First-principles data

HSE06 run on triclinic Sc2SbAsO8 (No. 2) (remark: doubtful: it includes the strain energy of another functional's geometry) finished: energy of mixing ΔE_mix (reference states: ScSbO4 and ScAsO4, both in space group P21/c) = 7.472 meV atom⁻¹